Computed values

compound & system & functional & remark & ¹⁷O NMR quadrupolar coupling parameter C_Q [MHz] \\
\hline
a-InGaZnO4 at a low density of 5.53 g/cm³ & O atom (bonded to 2 In and 1 Ga; 3.90 Å from the defect) at interstitial H (charge -1; as a hydroxyl; nearest metals Ga at 2.4 Å, In at 2.8 Å, In at 2.8 Å, Ga at 2.9 Å and Zn at 2.9 Å) & HSE06 on r²SCAN geometries & such values missed their lab check; a learned potential made the glass; it may ionize in a larger cell; metals trap two of the electrons, and in HSE06 such forms are almost never as stable as charge +1; includes a lasting rearrangement of the glass & 5.49 \\